Calculated properties

1. bare a-Al2O3 slab, reaction AlCl3* + NH3(g) → AlCl3(NH3)* at a top Al atom (originally bonded to 3 O), 1.11 nm² cell: rev-vdW-DF2//r2SCAN+rVV10 (remark: not checked against measurements; a state may be metastable; one patch of a glass that a learned potential made) ΔE of ligand uptake -1.20 eV